First-principles data

Y₂RhSi₂ [C2/m] / PBEsol / density of states within about 0.2 eV of the Fermi level 0.681 states/eV per atom
Ruddlesden-Popper Ba2SnO4 [I4/mmm], Re substituting for Sn, 1 in 5 / r2SCAN+D3(BJ)-ATM / net spin moment of the cell 3 μB
PtPd₂Te₃Se₃ [R3], 2D form, 3L / r2SCAN+rVV10 / calculated band gap 0.00 eV
Ti₄MnCu [P4/mmm], substitutional zirconium impurity at the titanium site (ZrTi) (13-fold site), substituted fraction x = 1/16 / PET-OMat-S (machine-learned potential) / substitution energy 0.51 eV
La₂Sb (101) surface [P4/nmm], slab thickness = 8.2 Å / HSE06 / work function 2.28 eV
Sc₆PtSeS [P-6] / SevenNet-0 (machine-learned potential) / volume 19.4 Å³ per atom
2H delafossite YCuO₂, substitutional zinc impurity at the copper site (ZnCu), substituted fraction x = 1/8 / r2SCAN / calculated widest gap near the Fermi level 1.974 eV / calculated gap between filled and empty levels 0.152 eV [measured: undoped YCuO2 (phase not stated): optical gap 3.5 eV]
CaMg₄La₅ (110) surface [P4/mmm], slab thickness = 8.3 Å / r2SCAN / work function 3.13 eV